KLaHf2O6 in Pmm2, #25 / PBE (remark: doubtful: it includes the strain energy of another functional's geometry) / formation energy per atom -3.2 eV per atom